| formula | symmetry | theory | result |
|---|---|---|---|
| orthorhombic Cu1 Ni3 O4 | Cmmm, no. 65 | r2SCAN+U | mean Bader charge (Cu) 1.18 e; mean Bader charge (Ni) 1.30 e; mean Bader charge (O) -1.27 e |
| tetragonal Cr2 Ni9 Pd1 | P4/mmm, no. 123 | DFT-r2SCAN | field gradient Vzz (Cr) 0.15 ×10²¹ V/m²; field gradient's asymmetry (Cr) 0.00; quadrupole coupling size (Cr) 0.531 MHz; highest NQR line (Cr) 0.266 MHz; field gradient Vzz (Pd) -0.51 ×10²¹ V/m²; field gradient's asymmetry (Pd) 0.00 |